| formula | space group | case | functional | substitutional energy [eV] |
|---|---|---|---|---|
| Hf2Cr3Si | P63/mmc | Nb substituting for Hf, 1 in 12 | SevenNet-0 (machine-learned potential) | 0.13 |
| AsHSr | P2<sub>1</sub>/m | Se on the As site (SeAs), 1/16 substitution | PET-OMat-S (machine-learned potential) | -0.77 |